Calculated properties

We ran optB88-vdW on K2SrAu4 (space group R-3m) and found that its density is 8.32 g/cm³, its energy above competing phases is 45 meV/atom and its states at Fermi level is 0.26 per eV per atom. When NaAgO (space group I4/mmm) is calculated with HSE06, with r²SCAN's spin-orbit correction, the calculated band gap in the photodiode is 2.41 eV.